First-principles data

compound & symmetry & theory & remark & result \\
\hline
cubic TaN(100) on top of ScAs(100) & - & r2SCAN+rVV10 & - & work per unit area to separate the interface into two free surfaces 1.36 J m⁻²; shortest film–substrate distance 2.29 Å; work function of TaN minus that of ScAs -1.28 eV \\
calcium copper aluminum germanide Ca2CuAl4Ge2 & I4/mmm & r2SCAN & - & first-stage gravimetric Al uptake capacity 3.1 % \\
Cu2CdSnS4(001) on top of Ca3WO6(001) & - & r2SCAN+rVV10 & - & work per unit area to separate the interface into two free surfaces 1.03 J m⁻²; shortest film–substrate distance 1.87 Å; interface dipole potential step ΔV 1.50 eV \\
C2/m NbSb2(20-1) on Fm-3m TiN(100) & - & r2SCAN+rVV10 & - & work per unit area to separate the interface into two free surfaces 1.23 J m⁻²; shortest film–substrate distance 2.85 Å; work function of NbSb2 minus that of TiN 1.96 eV \\
In(001) on top of Cu2ZnSiTe4(001) & - & r2SCAN+rVV10 & - & shortest film–substrate distance 2.61 Å; interface dipole potential step ΔV -0.140 eV \\
TaAs & I41md & r2SCAN & - & elastic shear modulus 104 GPa; Young's modulus E 264 GPa \\
Ho(10-10) on top of Al5C3N(0001) & - & r2SCAN+rVV10 & this method failed a lab check: work of separation & work per unit area to separate the interface into two free surfaces 1.44 J m⁻² \\
TiN(100) on top of CaMgC2O6(21-34) & - & r2SCAN+rVV10 & - & shortest film–substrate distance 2.13 Å; interface dipole potential step ΔV 0.126 eV \\
BaSnF6(11-20) on top of Ag3PS4(010) & - & r2SCAN+rVV10 & - & work per unit area to separate the interface into two free surfaces 0.242 J m⁻²; shortest film–substrate distance 2.69 Å; interface dipole potential step ΔV -0.0187 eV \\
BiOCl on phosphorene & - & r2SCAN+rVV10 with HSE06 band edges & - & conduction band lineup (BiOCl measured from phosphorene) -0.833 eV \\
TbTiNi & P4/nmm & revTPSS & - & cell volume per atom 18.9 Å³/atom \\
a-HfSiO4–AlCr interface & - & r2SCAN & a learned potential made the glass & vacuum WF of the gate electrode with the dielectric removed 4.21 eV; W_sep (unrelaxed) 1.15 J m⁻² \\
TiTc(100) on top of Cu(100), fit 4 & - & r2SCAN+rVV10 & - & work per unit area to separate the interface into two free surfaces 3.67 J m⁻²; shortest film–substrate distance 2.43 Å; work function of TiTc minus that of Cu -0.463 eV \\
I4/mmm TiGa3(112) on F-43m BeS(110) & - & r2SCAN+rVV10 & - & shortest film–substrate distance 2.42 Å; interface dipole potential step ΔV -0.270 eV \\
Au(111) on top of TlAgTe(001) & - & r2SCAN+rVV10 & - & shortest film–substrate distance 2.83 Å; interface dipole potential step ΔV 1.23 eV \\
Th(100) on top of InGaN2(100) [wurtzite (11-20)] & - & r2SCAN+rVV10 & - & shortest film–substrate distance 2.19 Å; interface dipole potential step ΔV -0.332 eV \\
GaN/In0.125Al0.4375Ga0.4375N heterostructure, coherently strained to (0001)-oriented GaN & - & HSE06 with spin–orbit coupling & this method failed a lab check: barrier for holes & valence band lineup (GaN measured from In0.125Al0.4375Ga0.4375N) 0.212 eV \\
ZrGe on a SiGe(110) substrate & - & r2SCAN & - & energy per unit interface area 1.19 J m⁻² \\
Ru(11-20) contact to SnO monolayer & - & r2SCAN+rVV10 & the sheet didn't stay whole & Wad (unrelaxed) 2.71 J m⁻²; height of the monolayer above the substrate surface 2.16 Å; contact work function 4.49 eV; vacuum level (VL) shift due to the added sheet 0.244 eV \\
silver gallium aluminum telluride Ag2GaAlTe4 & I-4 & r2SCAN & - & elastic shear modulus 18 GPa; Young's modulus E 47 GPa \\
Ba2SnO4(001) contacted by Au(100) & - & r2SCAN+rVV10 with HSE06 band edges & this method failed a lab check: a barrier's change between two metals on one substrate & electron Schottky barrier 2.47 eV; hole Schottky barrier 1.95 eV \\
R-3m CuAlO2(01-12) on P63/mmc WSe2(0001) & - & r2SCAN+rVV10 with HSE06 band edges & - & valence band lineup (CuAlO2 measured from WSe2) -0.860 eV; conduction band lineup (CuAlO2 measured from WSe2) 1.22 eV \\
Sr2NBr(10-14) on top of ZnSe(110) & - & r2SCAN+rVV10 & - & work per unit area to separate the interface into two free surfaces 0.863 J m⁻²; shortest film–substrate distance 1.91 Å; interface dipole potential step ΔV -3.07 eV \\
Ge/ZnMgS (Zn fraction 0.125) heterostructure, coherently strained to (110)-oriented Ge & - & HSE06 with spin–orbit coupling & this method failed a lab check: barrier for electrons & conduction band lineup (Zn0.125Mg0.875S measured from Ge) 0.434 eV \\